Computed values

At the HSE06 level, Ca3Bi2Br6 (calcium bismuth bromide) in R-3m, #166 shows a calculated least direct gap of 1.11 eV.

At the r2SCAN level, intermetallic ScGa2 in P6/mmm, #191 shows a net magnetic moment of 0.00 μB/atom.